We ran RPBE//r²SCAN+rVV10 on the reaction O(surface) + 2 HCl(g) → 2 Cl(surface) + H2O(g) on initially bare (101̄0) surface of wurtzite ZnO, with 4.5 nm⁻² O each replaced by 2 Cl (1.34 nm² surface cell) (remark: not checked against measurements; a rebuilt layer, which a real surface needn't reach) and found that its mean energy change of the reaction on going from zero to this coverage is -1.75 eV and its incremental reaction energy, averaged from 3.0 per nm² up to this coverage is -1.37 eV.